A Si-for-Se substitution (SiSe) in As1 Ge1 Se1 (Pnna) was studied in r2SCAN+rVV10, where its distance from the Si atom to its nearest neighbour, Ge (charge +2) equals 2.34 Å, its displacement of the Si atom from the lattice site (charge +2) equals 1.08 Å, its distance from the Si atom to its nearest neighbour, Ge (charge 0) equals 2.36 Å, its displacement of the Si atom from the lattice site (charge 0) equals 0.75 Å, its distance from the Si atom to its nearest neighbour, Ge (charge -1) equals 2.42 Å and its displacement of the Si atom from the lattice site (charge -1) equals 0.58 Å.